Pb3Te4Zn (P-43m, No. 215) | PBEsol (remark: doubtful: the cell and its end members may not have kept one structure) | ΔE_mix vs. F-43m ZnTe and F-43m PbTe 46.61 meV per atom
BiO4P (Cmcm, No. 63), at 2 gigapascals | r2SCAN | lowest optical phonon frequency at Γ (imaginary shown as negative) -37.60 cm-1 | one-third of the trace of the high-frequency dielectric tensor 3.977 | orientationally averaged refractive index in the long-wavelength limit 1.994
ordered SnSe1.75S0.25 (Cm, No. 8) | r2SCAN+rVV10 | atomic volume 26.0 Å³/atom
B3N4Sc (Pm, No. 6) | RPA@r2SCAN | heat of formation -0.99 eV/atom
CuInSn (R-3m, No. 166) | r2SCAN | out-of-plane (c-axis) ρλ product 10.84 10⁻¹⁶ Ω m²
AsIn3NP (P3m1, No. 156), at 1 gigapascals | rMS-RPBEl | computed bandgap energy 0.00 eV
CNNbW (Pmma, No. 51), same cell size and shape as TaNbCN | r2SCAN | average DOS within approximately ±0.2 eV of the Fermi level 0.245 states/eV per atom
ordered In0.75Ga0.125Al0.125Sb (R3m, No. 160) | LDA (remark: doubtful: it includes the strain energy of another functional's geometry) | heat of formation -0.10 eV/atom
CTiY (P4/nmm, No. 129) | HSE06 | elastic modulus C33 204.2 GPa | elastic modulus C44 81.12 GPa | Poisson's ratio (Hill) 0.223 | polycrystalline longitudinal sound velocity 6.844 km/s | transverse acoustic velocity v_T in polycrystalline form 4.086 km/s | elastic Debye temperature θ_D 517.9 K
BaGa2InZn (Imm2, No. 44) | PBEsol | bulk elastic modulus 51 GPa
AgSbSe2 (Pnma, No. 62) | r2SCAN (remark: without LO-TO splitting) | top zone-centre optical mode 221 cm-1
layered antiperovskite Li7O2Br3 (I4/mmm) | r2SCAN | computed minimum direct energy gap 5.613 eV